Crystal; System; Theory; Remark; Result
Mg substituting for Al at the Σ5 (310)[001] symmetric tilt grain boundary in CsCl-type IrAl; one solute atom per 0.85 nm²; DFT (r2SCAN); not checked against measurements; solute segregation energy to the energetically preferred site from a substitutional site in bulk IrAl (negative if bound) 0.04 eV
Cu substituting for Ir at the metastable form of the coincidence interface of IrAl(110) with O-terminated α-quartz SiO2(0001); substituting on the most open Ir site, one solute atom per 1.27 nm², matched at 10:6 surface cells, rotated by 0°, SiO2 strained by 1.4% and -0.6%; DFT (r2SCAN); "not checked against measurements; an idealized interface, with no sites tried inside the SiO2; the partner has distorted; the clean interface may be only metastable; the host has moments that may be an artifact"; ΔE_seg from a substitutional site in bulk IrAl (negative = attractive) -2.21 eV